First-principles data

* FePd₅, slab cut parallel to the (010) plane, ca. 11 Å thick, outermost palladium exchanged for copper: PBEsol net magnetization 0.67 μ_B/atom
* trigonal Li₃YAs₂ (P-3m1, no. 164): PET-MAD-S 1.6 (machine-learned potential) minimum optical phonon frequency ω_min at the Γ point (imaginary modes negative) 128.3 cm^-1
* LiYW2O8 (P2/c), neutral O vacancy (site 4 of 4), 48-atom cell, from the pure elements: r2SCAN defect formation enthalpy ΔHf 5.32 eV
* orthorhombic Zn₃Hg₂Se₂Te₃ (Imm2, no. 44): MACE-MPA-0 (machine-learned potential) B0 42 GPa
* orthorhombic Zr₃Mn₃Ir₃SiGe₂ (Imm2, no. 44): HSE06 crystallographic density Dx 11.26 g cm⁻³, mean nearest-neighbour distance 2.648 angstrom, a 4.356 angstrom, unit-cell parameter b 13.06 angstrom, unit cell dimension c 6.162 angstrom, mean separation ⟨d⟩ between germanium and its 8 closest neighbors 2.680 angstrom
* rhombohedral Sc₄IrCoNi₂ (R-3m, no. 166), (11-20) surface, slab thickness = 11.1 Å: GAM (remark: doubtful: it includes the strain energy of another functional's geometry) E_surf 1.67 J/m2
* KOsOBr4 (C2/m): r2SCAN+rVV10 formation enthalpy -1.10 eV atom⁻¹
* cubic K₂Pt (Fm-3m, no. 225), Sr-for-K substitution, 1 of 16 replaced: r2SCAN+D3(BJ)+SOC substitution energy E_sub -0.94 eV
* orthorhombic SrPtCuAl₅ (Imm2, no. 44), (010) surface, slab thickness = 10.9 Å: r2SCAN+D3(BJ)-ATM+SOC (remark: doubtful: it includes the strain energy of another functional's geometry) E_surf 1.48 J/m2
* tetragonal HoBi₂O₄Cl (P4/mmm, no. 123), Ca-for-Ho substitution, 1 of 4 replaced: PBEsol net magnetic moment of the simulation cell (spin only) 13 μB, maximum local spin moment 3.993 μB
* monoclinic YSc₅S₆ (C2/m, no. 12), (010) surface, slab thickness = 5.5 Å: HISS+SOC work function 2.71 eV
* orthorhombic CaMgGe (Pnma, no. 62), (100) surface, slab thickness = 14.8 Å: MS-PBEl electron affinity (EA) 1.80 eV
* Zr3O (P6322), Re substituting for Zr, 1 in 18: TM (remark: doubtful: it includes the strain energy of another functional's geometry) substitution energy E_sub 2.34 eV
* tetragonal RuIr₄ (I4/m, no. 87), (110) surface, slab thickness = 4.3 Å: PBEsol work function 5.14 eV
* Sr2InSn (Fm-3m), (110) surface, 5.6 Å film: HSE06 (remark: doubtful) density of states within about 0.2 eV of the Fermi energy 0.608 states/eV per atom
* Pt7Cu (Fm-3m), Ni substituting for Pt (next to 12 Pt), 1 in 28: PET-OMat-S (machine-learned potential) substitution energy E_sub -0.19 eV